KLiMnI4 [I-4]
functional: r2SCAN+U+rVV10
ΔE to next VB (same spin): 0.41 eV